First-principles data

PBE predicts that vanadium dioxide (space group I4/mmm) (spin-restricted) (remark: doubtful: it includes the strain energy of another functional's geometry) has an energy relative to the ferromagnetic start of 87.43 meV per V atom.